Formula, Symmetry, Functional, Result
YTe5, #63, r²SCAN+rVV10, energy of exfoliation 16.7 meV Å⁻²
LaCBr, #12, r²SCAN+rVV10, energy of exfoliation 12.8 meV Å⁻²
1T-HfTe2, #164, r²SCAN+D4, energy of exfoliation 14.9 meV Å⁻²
RhTeI, #59, r²SCAN+rVV10, energy of exfoliation 18.4 meV Å⁻²
Gd2CI2, #164, r²SCAN+rVV10, energy of exfoliation 16.1 meV Å⁻²; exfoliation energy excluding the vdW contribution 2.6 meV Å⁻²
WTe2, #62, r²SCAN+D4, energy of exfoliation 18.3 meV Å⁻²